First-principles data

According to r2SCAN+rVV10, a gain peak (mostly the Si-H stretch of SiH bonded to three Si) in the infrared difference spectrum (after less before, reacting groups only, field normal to the surface, 20 cm-1 line width) of the step SiH3CH3(g) → SiH2CH3* + H* (at two bonded surface atoms (bare Si and bare Si)) on otherwise H-terminated Si(110) (1.3 nm² cell) (remark: the product may have lower forms) has a harmonic wavenumber of 2141 cm-1.
At the r2SCAN+rVV10 level, the band of the bend of OH bonded to Si (mixed with the Si-O stretch of OH bonded to Si; motion of the slab's own bonds; 4 modes per cell) at the reacting site before the step O-H* + SiMe2(NMe2)2 → O-SiMe(NMe2)2* + CH4 on α-cristobalite SiO2(101) with 4.9 single silanols per nm² (1.6 nm² cell) (remark: such values missed their lab check in r2SCAN+rVV10) shows a harmonic wavenumber (intensity-weighted mean) of 959 cm-1 and a harmonic wavenumber with D in place of H of 733 cm-1.
According to RPBE at r2SCAN's lattice, the magnesium–hafnium complex (Mg_{Si}–Hf_{Si}) in beta-silicon nitride (P63/m) (charge -1, C1 but nearly Cs symmetry, local vibrational mode: the 2nd highest of 2, mostly of atoms other than the defect's Mg) has a harmonic wavenumber of 1190 cm-1.
According to r2SCAN+rVV10, the band of the Al-O stretch of OH bonded to two Al (one mode per cell) at the reacting site after the step O-H* + MoCl5 → O-MoCl4* + HCl on hydroxylated α-Al2O3(0001), with 15.3 bridging OH per nm² (1.4 nm² cell) (remark: such values missed their lab check in r2SCAN+rVV10; the product may have lower forms; less sure, as it couples to atoms that were held) has a harmonic wavenumber of 716 cm-1.